First-principles data

We ran r2SCAN-D4/SMD//B3LYP-D4 on the aqueous cleavage of the Si-N bond of Si(NH2)3-NHSiH3 (a cluster model of silicon nitride) by NH2OH (by its O) (3 further explicit waters, etchant at 1 mol/L, associative path) (remark: this method missed its lab check) and found that its G(reactant complex) − G(separated reactants) at 25 °C is 9.0 kJ mol⁻¹, its Gibbs free energy difference ΔG at 25 °C of transition state 1 (Si-O formation accompanied by H transfer) with respect to the sum of the isolated reactants is 57.5 kJ mol⁻¹, its Gibbs free energy of the first intermediate (adduct) relative to the separated reactants at 25 °C is -5.7 kJ mol⁻¹, its ΔG of the second intermediate vs. separated reactants (adduct, 25 °C) is 41.1 kJ mol⁻¹, its ΔG(isolated reactants → TS3) at 25 °C with Si-N bond breaking and H transfer in TS3 is 46.9 kJ mol⁻¹ and its product-complex free energy at 25 °C, referenced to the free reactants is -34.9 kJ mol⁻¹. We ran detailed balance with unit sticking on r2SCAN+rVV10//rev-vdW-DF2 on SiH2Cl2 on CsCl-type RuSi(110) terminated by both Ru and Si (remark: the same calculation in rev-vdW-DF2 missed its lab check on binding energies; some starts fell apart, so it may be short-lived) and found that its log10 of the rate constant for desorption in s⁻¹ at 200 °C is -3.2, its log10 of the rate constant for desorption in s⁻¹ at 300 °C is 0.2 and its log10 of the rate constant for desorption in s⁻¹ at 400 °C is 2.6. We ran rev-vdW-DF2//r2SCAN+rVV10 on initially bare NiAl(110), after adsorbing 13.0 I per nm² (0.92 nm² cell) (remark: a rebuilt layer, which a real surface needn't reach; r2SCAN+rVV10 missed its lab check on level shifts) and found that its WF is 5.05 eV and its work-function difference, modified minus unmodified surface is 0.16 eV. We ran PW6B95-D3(BJ)//ωB97X-D3(BJ) on BCl3 + HI → BCl2I + HCl (gas-phase protonolysis) (remark: the same calculation in ωB97M-V missed its lab check on activation energies) and found that its Δ‡H at 298 K (singlet PES, referenced to separated reactants) is 98.9 kJ mol⁻¹. When an O atom (bonded to 1 In, 2 Ga and 1 Zn at 1.83 to 2.32 Å) in amorphous multicomponent oxide with In, Ga and Zn cations in a mole ratio of 5:1:3 (defect-free quenched configuration #1) is calculated with LAK on r2SCAN geometries (remark: such values missed their lab check; a learned potential made the glass), the ¹⁷O NMR quadrupolar coupling parameter C_Q is 2.78 MHz. When gaseous Hf(NEtMe)4 (name: tetrakis(ethylmethylamido)hafnium (TEMAH)) is calculated with binary-encounter-Bethe (BEB) theory on Hartree-Fock orbitals with an ωB97M-V threshold (remark: not checked against measurements; Hartree-Fock's electronic state may differ from DFT's), the peak value of the total electron ionisation cross-section Q_ion is 45.9 Å² and the electron energy at which the ionization cross section peaks is 76 eV. When the electron-attachment-induced cleavage of vapor-phase IrF3Cl into neutral IrF2Cl and the atomic fluorine anion is calculated with CCSD(T)//ωB97X-D3(BJ) (remark: not checked against measurements), the E_th (thermochemical, 0 K) is 0.06 eV. When the aqueous cleavage of the Si-Si bond of SiF2-Si on an edge of a ten-atom cage cut from silicon and capped with H, as on a (100) face (a cluster model of silicon) by water (3 further explicit waters, in pure water, associative path) is calculated with ωB97M-V/C-PCM//B3LYP-D4 (remark: this method missed its lab check), the product-complex free energy at 25 °C, referenced to the free reactants is -77.3 kJ mol⁻¹.